{"formula": "AlMn3V2(1 0 1) surface", "sg": "P4/mmm, no. 123", "case": "d_slab = 8.2 Å", "xc": "r2SCAN meta-GGA", "remark": "doubtful", "surface energy σ [J m⁻²]": 2.18}
{"formula": "AuPtMg2Ba(1 0 0) surface", "sg": "I4mm, no. 107", "case": "d_slab = 8.7 Å", "xc": "PET-MAD-S 1.6 (machine-learned potential)", "surface energy σ [J m⁻²]": 0.89}
{"formula": "ThK2F6", "sg": "P-62m, no. 189", "case": "Rb on the K site, site fraction 1/12", "xc": "r2SCAN meta-GGA", "a [Å]": 6.587, "c lattice constant [Å]": 3.820, "average nearest-neighbor distance at the 9-coordinate dopant site [Å]": 2.833, "change in average atomic volume [%]": 0.855}
{"formula": "ordered Zr0.75Ti0.25Se2", "sg": "P-3m1, no. 164", "xc": "PET-MAD-S 1.6 (machine-learned potential)", "remark": "doubtful: it includes the strain energy of another functional's geometry", "ΔE_mix vs. P-3m1 TiSe2 and P-3m1 ZrSe2 [meV/atom]": 16.91}